Calculated properties

[DFT-PBEsol] (010) monoclinic NbRhO₄ surface (No. 13), 11.4 Å film: surface energy = 1.58 J/m²